Simulation summary

r2SCAN molecular dynamics predicts that one impact of a neutral 50 eV Ar atom on hydroxylated α-cristobalite SiO₂(101) surface (4.9 ≡Si–OH per nm²) with HCl added at 2.5 per nm² (incident along the normal, aimed at a point 0.1 Å from the highest Si atom, on a line that passes 1.16 Å from H 0.5 Å above the top and 0.81 Å from O 0.1 Å below the top, slab at 0 K, depths below the host's highest atom, negative above it) (remark: one trajectory, not a mean) has an increase in potential energy at t = 295.2 fs of 17.16 eV.
rev-vdW-DF2 gives the reaction CH3OH* → CH2OH* + H* on Mo(110) precovered with 4.5 N(CH3)2 per nm² (1.12 nm² cell) (remark: the layer rearranges into a higher form than its reference, and a lower one may exist) a d(C–H) at the transition state for the bond being cleaved of 1.55 Å, a transition-state imaginary-mode wavenumber with immobile slab atoms, sign dropped of 912 cm-1, a net Bader charge of the adsorbate at the transition state of -0.41 e and a ZPVE correction to the forward barrier height of -0.24 eV.
PBEsol on r2SCAN geometries predicts that titanium substituting for niobium in niobium nitride (NbN) (space group P6̄m2, no. 187) (rich limits set by the pure elements or spontaneous vacancies, ignoring other compounds) (remark: not checked against measurements) has a solution energy of Ti under Nb-rich conditions, relative to bulk Ti of -0.64 eV and a solution energy of Ti under N-rich conditions, relative to bulk Ti of -3.30 eV.
HSE06 ΔSCF on r2SCAN+rVV10 geometries gives a C atom (bonded to 3 H and Al; one of 2 alike) of intact adsorbed AlHMe2 on amorphous HfO₂ with 6.7 OH groups/nm² (coverage 0.84 per nm²) (remark: its lab check passed, but had no case like this; one small patch, and a learned potential made the glass) a C 1s binding energy (referenced to the vacuum level of the adsorbate-free surface, calibrated to one measured line) of 287.75 eV.
DD-PBE0 on HSE06 geometries predicts that tungsten substituting for indium neighboring the zinc vacancy in IGZO (InGaZnO₄) (space group P2/m, no. 10) (Ga and Zn ordered in rows, charge 0, spin 1/2, on the In site with 6 O at a mean 2.19 Å, about C1 symmetry, nucleus: In with 6 O at 2.15 to 2.23 Å, 3.34 Å from the atom with the most spin) (remark: sensitive to the k-mesh; the isotropic part lacks core polarization) has an isotropic hyperfine coupling constant a_iso for ¹¹⁵In of 406 MHz and a b(¹¹⁵In) (A∥ = a + 2b) of 4.63 MHz.
r2SCAN+rVV10 gives perovskite BaZrO₃:Zn (1 Zn_Ba per 8 f.u.) (stress-free, space group P1, pseudocubic axes a ≤ b ≤ c) (remark: not checked against measurements; the cell is polar, so this may be a frozen ferroelectric's response; includes local shifts around the defects) an ionic contribution to the polarization based on formal charges of 15.9 μC/cm2.
PBEsol on HSE06 geometries gives calcium substituting for aluminum neighboring silicon substituting for aluminum in alpha-aluminum oxide (space group R3̄c, no. 167) (charge +1, spin 1/2, about C1 symmetry, nucleus: Al with 6 O at 1.80 to 2.01 Å, 2.0 Å from the atom with the most spin) an aluminum-27 nuclear quadrupole coupling eQV_zz/h of -4.29 MHz and a site spin magnetisation (Voronoi-cell integration) of -0.005 electrons.
r²SCAN predicts that barium substituting for gallium in beta-gallium(III) oxide (space group C2/m, no. 12) (tetrahedral Ga site, charge -1) has a nearest-neighbor Ba–O distance (3 O atoms) of 2.33 Å, a stretching force constant between barium and each of its 3 nearest oxygen atoms of 8.9 eV/Å², a d(Ba–O) for the 4th nearest O atom of 2.37 Å and a k_stretch(Ba–O) for the 4th nearest O of 8.2 eV/Å².
rev-vdW-DF2 gives the reaction ZrCl4* → ZrCl3* + Cl* on Al-terminated D023-ZrAl3(110) (remark: this method missed its lab check) an activation energy from the adsorbed reactant of 0.97 eV and an Ea,app (from the gas-phase reactant) of -1.46 eV.
HSE gives lanthanum substituting for hafnium neighboring the oxygen vacancy in ordered Hf₀.₅Zr₀.₅O₂ (space group Pc, no. 7) (polar orthorhombic phase, Hf and Zr in alternate (001) planes, charge -2, spin 1/2, on the O site with 2 Hf and 1 Zr at a mean 2.11 Å, about C1 symmetry, nucleus: O with 2 Zr at 2.04 to 2.12 Å and 1 Hf at 2.07 Å, 6.22 Å from the atom with the most spin) a PAW-sphere p spin population of the atom of 0.009 electrons.
ωB97M-V/C-PCM//B3LYP-D4 gives the aqueous reaction H3PO4 + H4O7Si4 (SMILES O[Si]12O[SiH]3O[SiH](O[SiH](O3)O1)O2) → H7O11PSi4 (SMILES O=P(O)(O)O[Si]1(O)O[SiH]2O[SiH](O)O[SiH](O2)O1) (undissociated molecules at 1 mol/L in pure water, no explicit solvent) (remark: checked against only a few measurements) a Gibbs free energy of reaction at 25 °C of -51.7 kJ/mol.
r²SCAN gives zirconium (Zr) (space group P6₃/mmc, no. 194) (in shear on (0001) along [1-100], other stresses relaxed) (remark: this method missed its lab check) a theoretical strength in shear τth (first local maximum of the Cauchy stress) of 3.84 GPa and a theoretical shear strength normalised by the shear modulus of 0.114.
r2SCAN + T-matrix and Boltzmann transport gives Ge on Zn's site in zinc-blende ZnSe (space group F-43m) (charge +2, no free-carrier scattering, 1e20 defects/cm³, 300 K, relaxation-time approximation) (remark: this method missed its lab check on dopants that give free carriers; the defect's scattering is probably a little low; the change in the bonds probably reaches beyond the atoms calculated) a frequency up to which the spectral thermal conductivity integrates to 50% of κ_lat of 1.3 THz and a phonon mean-free-path threshold below which 50% of heat conduction occurs of 150 nm.
transition-state theory on PBEsol with r2SCAN+rVV10's prefactor predicts that a single Co atom adsorbed at the B step edge (triangular microfacet) of Ir(111) (remark: the same calculation in r2SCAN+rVV10 missed its lab check on barriers; the prefactor is assumed, and may be tenfold off) has a push-out rate per path for descending the step at 25 °C of 0.14 s⁻¹, a push-out rate per path for descending the step at 100 °C of 62 s⁻¹, a push-out rate per path for descending the step at 250 °C of 66000 s⁻¹ and a push-out rate per path for descending the step at 400 °C of 3.1e+06 s⁻¹.
transition-state theory on RPBE//r2SCAN+rVV10 gives the reaction In(CH3)3(g) → In(CH3)2* + CH3* (dissociative adsorption; In(CH3)2 goes to the Si rest atom and CH3 to the Si adatom) at an adatom and the nearest rest atom (bare Si and bare Si) on clean Si(111)-2×2 with adatoms (1.54 nm² cell) (remark: r2SCAN+rVV10 missed its lab check on barriers) a log10 of the surface reaction rate constant in s⁻¹, starting from the adsorbed state, at 400 °C of 12.1.
HSE gives fluorine substituting for oxygen neighboring fluorine substituting for oxygen in sinoite (disilicon dinitride oxide) (charge -1, spin 1/2, about Cs symmetry, nucleus: Si with 3 N at 1.77 to 1.80 Å and 2 F at 1.89 to 1.91 Å, with the most spin, mean of 2 alike) (remark: this charge is never the stable one; the isotropic part lacks core polarization) a smallest-magnitude principal value of the ²⁹Si hyperfine tensor of -264 MHz, an intermediate-magnitude principal value of the ²⁹Si hyperfine tensor of -265 MHz and a ²⁹Si HF tensor principal value Aii (largest in magnitude) of -338 MHz.